DFT results

When the reaction cyclo[CH2CH2CHCHCH]* → CpH* + H* on Ni/Si-terminated NiSi(010) (axes b < a < c) is calculated with harmonic transition-state theory on optB88-vdW//rev-vdW-DF2 (remark: the same calculation in rev-vdW-DF2 missed its lab check on barriers), the log10 of the forward rate constant in s⁻¹ (200 °C) is 9.1, the log10 of the forward rate constant in s⁻¹ (300 °C) is 9.8, the log10 of the forward rate constant in s⁻¹ (400 °C) is 10.3 and the log10 of the backward rate constant in s⁻¹ (300 °C, per site at unit coverages) is 5.9.